Computed values

r²SCAN+rVV10 gives a free-standing (011) film of 8 cation layers cut from polar orthorhombic (Pca21) Hf0.5Zr0.5O2 (polar axis c, Hf and Zr in alternate planes, with 2 × (F⁻ added on the positive face and O replaced by F on the negative face) per 37 Å² cell) (remark: not checked against measurements; it may have no barrier to the lower form; only metastable) a polar displacement at the film center normalized to the bulk value (along the bulk polar direction) of 192 %, a magnitude of the cation off-centring relative to the anions, parallel to the surface, at the centre of the film of 0.382 Å and a u_cation − u_anion at the slab center, projected on the normal pointing to the positive face of 0.400 Å.

ωB97M-V/SMD//B3LYP-D4 gives the second transition state in the aqueous cleavage of the Si-Si bond of SiH3-SiH3 (a cluster model of silicon) by HF (6 further explicit waters, etchant at 1 mol/L, associative path; at this point: Si-Si breaks and 2 H transfers) a Wiberg bond index of the Si–Si bond to the leaving group of 0.11, an IAO-derived charge of the silicon center of 1.03 e and a leaving Si atom charge (IAO) of -0.09 e.

DFT-HSE06 predicts that Mg on Al's site next to Y on Al's site in wurtzite AlN (P63mc) (charge +1, spin 1, about C1 symmetry, nucleus: Al with 4 N at 1.86 to 1.90 Å, 3.31 Å from the atom with the most spin) (remark: the isotropic part lacks core polarization) has an a_iso(²⁷Al) of -14.7 MHz and an axial part b of the aluminum-27 hyperfine interaction (A∥ = A_iso + 2b) of 0.49 MHz.

LAK on r²SCAN geometries gives an O atom (bonded to 2 In, 1 Ga and 1 Zn at 1.98 to 2.25 Å) in In-Ga-Zn oxide (amorphous, 2:1:3 metal atomic ratio) (defect-free, melt-quenched sample 5) (remark: such values missed their lab check; a learned potential made the glass) a ¹⁷O NMR quadrupolar coupling parameter C_Q of -2.05 MHz.

PBEsol on rescaled r²SCAN geometries gives a freestanding [110]-oriented nanowire, 1.83 nm in diameter, of AlRu (Pm-3m) (Al42Ru42 per period, 84 atoms in total) (remark: this method missed its lab check on elements' work functions) a work function of 4.43 eV.

r²SCAN ΔSCF on r²SCAN+rVV10 geometries gives a Ga atom (bonded to 3 I, and to O of the surface) of intact adsorbed GaI3 on α-cristobalite SiO2(101) with 4.9 single silanols per nm² (coverage 0.61 per nm²) (remark: not checked against measurements) a Ga 2p3/2 binding energy shift relative to Ga bonded to 3 I in gas-phase GaI3 of -0.98 eV, an initial-state contribution to the Ga 2p3/2 core-level shift relative to Ga bonded to 3 I in gas-phase GaI3 of -0.56 eV and a final-state relaxation contribution to the Ga 2p3/2 chemical shift from gallium bonded to 3 iodine atoms in the free GaI3 molecule of -0.42 eV.

DFT-r2SCAN gives O on As's site next to interstitial H in zinc-blende GaAs (F-43m) (charge 0, C3v symmetry, atom: the defect's H, with 1 Ga as neighbours) (remark: the cell may be too small) a highest local vibrational mode (LVM) frequency with only this atom allowed to move of 2078 cm^-1, a ν̃_E (intermediate-stiffness axis, all other atoms fixed) of 443 cm^-1 and a single-atom vibrational frequency in the softest direction with all other atoms frozen of 441 cm^-1.

ωB97M-V/C-PCM//B3LYP-D4 predicts that the aqueous cleavage of the Si-P bond of SiH2(OH)-PH2 (a cluster model of phosphorus-doped silicon) by HF2⁻ with NH4⁺ (3 additional explicit water molecules, 1 M preassociated etchant, associative pathway) (remark: this method missed its lab check; the change with temperature is unreliable) has a log10(k_Eyring/s⁻¹) per bond at 80 °C with 1 mol/L pre-associated etchant of 2.2.

DFT-r2SCAN gives RuSi (Pm-3m) ((112)[-1-11] shear loading, all other σij = 0) a τ_true at shear strain γ = 1.4% of 1.79 GPa, a τ_true at shear strain γ = 3.5% of 4.71 GPa, a τ_true at shear strain γ = 7% of 10.0 GPa, a τ_true at shear strain γ = 10.5% of 14.8 GPa and a τ_true at shear strain γ = 14% of 17.6 GPa.

DFT-r2SCAN gives a Ga atom (bonded to 4 O; 3.98 Å from the defect) at an O vacancy holding two H (charge +2; as one H on metal and a hydroxyl; the missing O was bonded to 2 In and 1 Zn; nearest metals In at 1.8 Å, Zn at 2.5 Å, Zn at 2.7 Å, In at 2.8 Å and Zn at 3.2 Å) in In-Ga-Zn oxide (amorphous, 2:1:2 metal atomic ratio) (remark: such values missed their lab check; a learned potential made the glass; the structure isn't a minimum in HSE06; includes a lasting rearrangement of the glass) a NQCC C_Q for Ga-71 of 21.2 MHz and an asymmetry ηQ of the quadrupole coupling tensor of 0.14.

optB88-vdW//rev-vdW-DF2 predicts that the reaction RhCl(PF3)2* → Rh(PF3)2* + Cl* on Rh(111) precovered with 11.4 Al per nm² (1.57 nm² cell) (remark: the same calculation in rev-vdW-DF2 missed its lab check on clean surfaces' barriers; the surface itself rearranges; counts from the reactant's rearranged layer; the top may be too high, as its layer is in a higher form than the reactant's; the search may have missed a lower arrangement of the layer; the clean surface's value is doubtful) has a change in transition-state energy from the clean surface, with both energies relative to the gas of -1.19 eV.

DD-r²SCAN gives the As_{Si}–Sc_{Si} complex in 4H-SiC (ground-state structure at each charge state q) (remark: not checked against measurements) a minimum eigenvalue of the elastic dipole tensor P(q = +1), electron chemical potential at the VBM (positive for a defect that expands the host) of 9.0 eV, a second-largest principal value of the elastic dipole tensor Pij at q = +1 with the Fermi level at the valence band edge (positive sign for expansion) of 19.5 eV and a highest principal component of the elastic dipole tensor, P_max (charge state +1, Fermi level at the valence band maximum, positive for expansion of the host) of 19.9 eV.

r²SCAN+rVV10 on rescaled rev-vdW-DF2 geometries predicts that the CoSi2(110) slab with one Mo atom substituted at the Co site 3.8 Å below its Co/Si-terminated surface (remark: the same calculation in rev-vdW-DF2 missed its lab check on pure metals; metastable, as the impurity lies lower away from the site) has an E_sub (Mo from Mo(s), Co to FM Co(s)) of 2.18 eV.

B2GP-PLYP-D3(BJ)//ωB97X-D3(BJ) gives the gas-phase dissociation Cu(nacnac)(NCMe) → Cu(NCMe) + nacnac (NCMe: acetonitrile, nacnac: N,N'-dimethyl-2,4-pentanediiminato) (remark: not checked against measurements; spin-contaminated) a BDE at 0 K of 4.49 eV.

harmonic transition-state theory on r²SCAN+rVV10//rev-vdW-DF2 gives the reaction SiH3N(CH3)2* → SiH2N(CH3)2* + H* on Si-terminated TaSi2(10-12) precovered with 7.9 CH3O per nm² (1.53 nm² cell) (remark: the same calculation in rev-vdW-DF2 missed its lab check on clean surfaces' barriers; the layer has a lower arrangement that the search missed; the surface itself rearranges; counts from the reactant's rearranged layer; the top may be too high, as its layer is in a higher form than the reactant's; the search may have missed a lower arrangement of the layer; may include a further rebuilding of the surface; may be too fast, as any rise to the separated fragments isn't counted) a log10 of the probability of reaction per impinging gas molecule at 300 °C, provided the layer does not block it of -10.4.

DFT-r2SCAN gives an In atom (bonded to 6 O; to 5 O without the defect; 2.72 Å from the defect) at interstitial H (charge +1; as a hydroxyl; nearest metals In at 2.7 Å, In at 2.7 Å, In at 2.8 Å, Ga at 3.1 Å and In at 3.5 Å) in amorphous ternary oxide containing indium and gallium in a mole ratio of 3 to 1 (remark: not checked against measurements; a learned potential made the glass; without the cell's charged background, about 0.2 eV higher per unit of positive charge; with the core hole its sign may differ) an initial-state In 1s core-level binding energy shift relative to the In average in the defect-free film of 0.12 eV and an initial-state indium 1s core-electron binding energy minus that of the same atom without the defect of 0.26 eV.

DFT-r2SCAN gives the substitutional Si-Si pair on Ru sites in Ru (P6_3/mmc) (4.33 Å pair in a 96-site cell, parent sites 4.27 Å apart, 3 host atoms common to both first shells) (remark: this method missed its lab check on indium's pairs in Cu and Ag; the interaction reaches far, so further shells and periodic images may matter) an E_bind (> 0 attractive, < 0 repulsive) of -0.318 eV.

LAK on r²SCAN geometries gives an O atom (bonded to 2 In and 1 Ga; 3.20 Å from the defect) at an O vacancy (charge +2; the missing O was bonded to 4 In; nearest metals In at 2.3 Å, In at 2.4 Å, In at 2.6 Å, In at 2.7 Å and Ga at 3.3 Å) in In-Ga-Zn oxide (amorphous, 3:2:1 metal atomic ratio) (remark: such values missed their lab check; a learned potential made the glass; the structure isn't a minimum in HSE06) a ¹⁷O NMR quadrupolar coupling parameter C_Q of 5.21 MHz.

rev-vdW-DF2//r²SCAN+rVV10 gives the reaction O-H* + ZrCp(NMe2)3 → O-Zr(C5H5)(NMe2)2* + HNMe2 (first ligand exchange) on hydroxylated wurtzite ZnO(10-10), with 3.0 terminal OH, 3.0 bridging OH and 3.0 H2O per nm² (1.34 nm² cell) (remark: r2SCAN+rVV10 missed its lab check on barriers; a higher saddle may lie on the way; the saddle covers only a later part of the step; the saddle may be that of another motion) an activation barrier from the start of the path of 0.42 eV, an ETS relative to separated reactants of -0.78 eV and an energetic span δE, max(Ej − Ei) with state j after state i, desorption included of 0.42 eV.

PBEsol with a finer k-mesh on r²SCAN+rVV10 geometries predicts that an MFM capacitor at V = 0 (film: Pca21 ZrO2 (001), both electrodes: W (110)) (8 cation planes thick, bcc W strained to fit the film, abrupt single-domain model, polarization counted from cubic fluorite, with 1/2 N added for each outermost cation at its top interface, polarized toward the top interface) (remark: the same calculation in HSE06 missed its lab check) has an n-type Schottky barrier with polarisation pointing away from the interface of 1.28 eV, an electron Schottky barrier height with polarization pointing toward the interface of 1.23 eV, a hole SBH at the interface on the tail side of the polarization vector of 2.58 eV and a hole Schottky barrier height with polarization pointing toward the interface of 2.63 eV.

r²SCAN+rVV10 gives a free-standing (110)-cut membrane of rutile-structured TiO2 (P42/mnm) comprising 6 cationic layers ((2×1) surface supercell, unpassivated, 1 Ba_Ti + 1 V_O per 38 Å², dopants in the central layers) (remark: not checked against measurements; the k-mesh can miss a band edge) a higher of the two faces' vacuum levels minus the valence band edge energy of 7.77 eV, an ionization energy (IE) on the side with the lower vacuum energy of 7.11 eV, an electron affinity (EA) at the higher-vacuum-level face of 6.00 eV, an E_vac − E_CBM on the side where the vacuum level is lower of 5.34 eV and a calculated band gap Eg (counting any surface states) of 1.77 eV.

B3LYP-D4/C-PCM predicts that the first intermediate in the aqueous oxidation of the Ge-Si bond of GeH(OH)2-SiH3 (a cluster model of SiGe) by H2O2 with F⁻ (3 further explicit waters, etchant at 1 mol/L, its parts already together, multistep oxidation; at this point: with the bond whole) has a Ge–Si(leaving group) distance of 2.745 Å.

RPBE//r²SCAN+rVV10 predicts that the reaction Al* + 3 F* + 2 HBr(g) → Al vacancy + AlFBr2(g) + 2 HF(g) at a top Al atom (originally bonded to 5 F) on α-AlF3(11-20) (1.39 nm² cell) (remark: r2SCAN+rVV10 missed its lab check on which materials etch) has an energy of the overall reaction per atom removed of 2.62 eV.

DFT-HSE06 gives the Ga_{Mg}–V_{Mg} complex in MgO (Fm-3m) (charge 0, spin 1/2, about Cs symmetry, nucleus: Ga with 6 O at 1.95 to 2.13 Å, part of the defect, 4.6 Å from the atom with the most spin) (remark: HSE06, which gave the structure, may spread the hole too far; the isotropic part lacks core polarization) a Fermi contact term for ⁶⁹Ga of -2.33 MHz and a dipolar hyperfine coupling T(⁶⁹Ga) (A∥ = A_iso + 2T) of 0.22 MHz.

optB88-vdW//rev-vdW-DF2 gives Mo(acetylacetonato)3 on (110)-oriented Mo with predeposited O at an areal density of 9.1 atoms/nm² (1.75 nm² cell, acac: acetylacetonate) (remark: the same calculation in rev-vdW-DF2 missed its lab check on clean surfaces) an adsorption energy E_ads (negative = bound) of -4.57 eV and a change in adsorbate binding energy from the clean surface (positive = weakened, negative = strengthened) of 1.93 eV.

DFT-r2SCAN gives an O atom (bonded to 1 Ga and 2 Zn; 2.93 Å from the defect) at an O vacancy (charge 0; the missing O was bonded to 2 In, 1 Ga and 1 Zn; nearest metals Ga at 1.6 Å, In at 1.9 Å, Zn at 2.3 Å, In at 2.7 Å and Ga at 3.0 Å) in In-Ga-Zn oxide (amorphous, 1:1:2 metal atomic ratio) (remark: such values missed their lab check; a learned potential made the glass; includes a lasting rearrangement of the glass) a ¹⁷O NMR quadrupolar coupling parameter C_Q of 4.72 MHz and an asymmetry ηQ of the quadrupole coupling tensor of 0.58.

optB86b-vdW on r²SCAN geometries predicts that Fe migration by the interstitial mechanism in VN (P-6m2) (remark: not checked against measurements) has a barrier to long-range 3D migration of 2.10 eV and a highest saddle-point energy along the Fe diffusion path relative to bulk Fe of 9.47 eV.

ωB97M-V/SMD//B3LYP-D4 predicts that the aqueous cleavage of the Ge-O bond of Ge(GeH3)3-OGeH3 (a cluster model of germanium's native oxide) by HF with H3O⁺ (3 additional explicit water molecules, 1 M preassociated etchant, associative pathway) (remark: this method missed its lab check) has a ΔG‡ component at 25 °C from the electronic energy in vacuum of -111.9 kJ/mol, a ΔΔG‡_solv (continuum model, 25 °C) of 54.3 kJ/mol, a zero-point component ΔE_ZPE of the Gibbs activation energy at 25 °C of 9.5 kJ/mol, a finite-temperature enthalpy correction to the Gibbs free energy barrier (without ZPVE) at 25 °C of 1.9 kJ/mol and a -TΔS term in the Gibbs free energy barrier at 25 °C of 55.0 kJ/mol.

DFT-PBEsol gives the solute Fe on the (111) surface of Pt (Fm-3m) (unreconstructed, with the B step (close-packed, with a triangular microfacet), on the vicinal (332) surface with terraces 12.8 Å wide, one Fe per 8.3 Å of step, with Fe as an adatom on the terrace, in an hcp hollow) (remark: converged only to about 0.04 eV) a ΔΦ relative to the clean surface of -0.66 eV.

rev-vdW-DF2 predicts that Rh(CH2CHCH2)(CH2CHCH) adsorbed on the I-precovered (3.0 nm⁻²), Al/Rh-terminated RhAl(110) surface (surface cell area 1.01 nm²) (remark: this method missed its lab check on clean surfaces) has a formation energy referenced to solid Rh and gas-phase CH4 and H2 of 5.34 eV and a change in adsorbate binding energy from the clean surface (positive = weakened, negative = strengthened) of 0.30 eV.

ωB97M-V//r²SCAN+rVV10 gives the reaction PHC(CH3)3* → PH2* + CH2C(CH3)2(g) (β-hydride elimination; the group's β H atom goes to the P atom that bore the alkyl) at the two atoms of one dimer (Si-PHC(CH3)3 and Si-H) on otherwise H-covered Si(001)-2×1 (2.36 nm² cell) (remark: not checked against measurements; a lower path may exist; a structure isn't fully relaxed) an activation barrier of 3.07 eV and an activation energy of the reverse reaction starting from the adsorbed products of 2.18 eV.

rev-vdW-DF2 predicts that HCl on Si-terminated tetragonal WSi2(112) in the presence of preadsorbed oxygen (7.2 × 10¹⁴ atoms/cm²) (surface cell area 1.24 nm²) (remark: the surface itself rearranges; the layer rearranges into a lower form than its reference; the layer has a lower arrangement that the search missed; the search may have missed a lower arrangement of the layer; may include a further rebuilding of the surface) has a total net Bader charge summed over the adsorbate atoms of -0.05 e, an adsorption-induced work function change of 0.19 eV and a highest unscaled harmonic adsorbate frequency ω_max of 2591 cm^-1.